Calculated properties

the study of adsorption in HSE06+D4 (starting from r2SCAN's structures) run on 1T-zirconium disulphide (0001) surface (P-3m1), slab: large finished: energy of adsorption of nitrogen from D4-corrected HSE06 = 1.71 eV
the study of adsorption in HSE06+D4 (starting from r2SCAN's structures) run on W4Mo5 (1 1 0) surface (I4/mmm) finished: energy of adsorption of nitrogen from D4-corrected HSE06 = -2.41 eV, energy of adsorption of oxygen from D4-corrected HSE06 = -1.83 eV, difference in adsorption energies ΔE_ads(N) − ΔE_ads(O) from D4-corrected HSE06 = -0.574 eV